Calculated properties

| compound | space group | system | method | remark | ¹¹B isotropic HFCC [MHz] | ¹¹B anisotropic hyperfine constant b (A∥ = a + 2b) [MHz] |
|---|---|---|---|---|---|---|
| BN | F-43m | C on N's site, charge 0, spin 1/2, about C3v symmetry, nucleus: B with 4 N at 1.56 Å, 3.88 Å from the atom with the most spin, mean of 3 alike | r2SCAN on HSE06 geometries | in a test radical the isotropic part was over 25% off the all-electron value | 0.17 | 0.89 |